CCSD(T)//ωB97X-D3(BJ) predicts that gaseous LaH (name: lanthanum monohydride) (remark: not checked against measurements) has an adiabatic IE of 5.60 eV, a VEA of 0.75 eV, an adiabatic EA of 0.78 eV and an E(neutral) − E(anion) at the anion's equilibrium geometry of 0.85 eV. B2GP-PLYP-D3(BJ)//ωB97X-D3(BJ) predicts that gaseous S2 (name: disulfur) has an adiabatic IE of 9.37 eV and an adiabatic EA of 1.57 eV.